Crystal	Symmetry	Case	Functional	Remark	Q_eff(V_Os, ⟂ c, 300 °C) = E_f + E_m [eV]	Q_eff for basal-plane diffusion via divacancies at 300 °C, E_f + E_m [eV]	Basal-plane apparent activation energy for diffusion by the Os interstitial mechanism at 300 °C, formation plus migration [eV]
Al₃Os₂	I4/mmm, tetragonal	0.2 at% Os above stoichiometry	RPBE + dilute-defect thermodynamics	the same calculation in r2SCAN missed its lab check on diffusion in compounds; a lower path may exist; uses lower magnetic states in which it wasn't relaxed	4.64	4.70	5.73